DFT results

With harmonic transition-state theory on rev-vdW-DF2, we obtain for the dissociation of adsorbed MoBr4 into adsorbed MoBr3 and Br on Mo(110) (remark: this method missed its lab check on barriers; the path may rise further; it probably has a faster way to split; only an estimate, as no saddle converged; a reactant or product has no intact minimum; further bonds break past the saddle) a log10 k_fwd (s⁻¹) at 200 °C of 12.1, a log10 k_fwd (s⁻¹) at 300 °C of 12.1, a log10 k_fwd (s⁻¹) at 400 °C of 12.1 and a log10 of the reaction probability per gas-surface collision at 300 °C of 0.0. With harmonic transition-state theory on rev-vdW-DF2, we obtain for c-[CCH(O)CHCHCHCH]* + O* → c-[CCCH(O)CHCHCH]* + OH* on Rh(211) (remark: this method missed its lab check on barriers) a base-10 logarithm of the per-site forward rate constant in s⁻¹ at 200 °C and unit coverages of 2.6, a base-10 logarithm of the per-site forward rate constant in s⁻¹ at 300 °C and unit coverages of 4.5, a base-10 logarithm of the per-site forward rate constant in s⁻¹ at 400 °C and unit coverages of 5.8 and a log10(k_rev/s⁻¹) at 300 °C, per site at unit coverages of 2.0.